Within hybrid DFT (HSE06), Os on In's site in bixbyite In2O3 (Ia-3) (charge +1, spin 1, on the In site with 6 O at a mean 2.18 Å, about Ci symmetry, nucleus: In with 6 O at 2.12 to 2.22 Å, 3.83 Å from the atom with the most spin, mean of 4 alike) is found to have a C<sub>Q</sub>(¹¹⁵In) of -123 MHz, a quadrupolar asymmetry parameter η<sub>Q</sub> of 0.60, a N↑ − N↓ in the atom's Voronoi cell of 0.001 electrons and a PAW-sphere s spin population of the atom of 0.001 electrons.